DFT results

Q: What does r²SCAN give for ordered Mg0.5Zn0.5S in Pmn21, #31?
A: The net magnetization is 0.00 μB/atom.

Q: What does HSE06 give for strontium hexafluorozirconate (SrZrF6) in Cmme, #67?
A: The calculated direct band gap is 8.73 eV.